Calculated properties

Calculations on the initial uptake of bis(cyclopentadienyl)dimethylhafnium after the inhibitor 3-hexyne (100 Pa; a full layer wherever it stays) on bare W(110) versus amorphous Si3N4 with surface densities of 4.3 nm⁻² NH2 and 4.3 nm⁻² NH (precursor pressure of 10 Pa) with transition-state theory on optB88-vdW//r²SCAN+rVV10 (no better than guessing on published processes) (remark: r2SCAN+rVV10 missed its lab check on sticking probabilities; first steps on ideal surfaces, not a film's selectivity; one patch of a glass that a learned potential made; the slab has a lower form; this approach missed its lab check on selectivity; uptake on W(110) may be too low) yield a log10(R_W(110)/R_Si3N4) for uptake at 150 °C of -27.0 and a log10(R_W(110)/R_Si3N4) for uptake at 250 °C of -22.1.